RPBE + transition-state theory with r²SCAN vibrations run on scandium silicide ScSi [Cmcm, no. 63], 0.2 at.% excess Si (remark: the same calculation in r2SCAN missed its lab check on diffusion in compounds; a lower path may exist) finished: -d ln D/d(1/kBT) at 300 °C, D being the net-transport (not tracer) diffusivity of Sc along a = 2.00 eV, log₁₀ of the a-axis Sc diffusivity for net mass transport (not the tracer diffusivity) in cm²/s at 100 °C = -32.5, log₁₀ of the a-axis Sc diffusivity for net mass transport (not the tracer diffusivity) in cm²/s at 300 °C = -23.0, log₁₀ of the a-axis Sc diffusivity for net mass transport (not the tracer diffusivity) in cm²/s at 400 °C = -20.4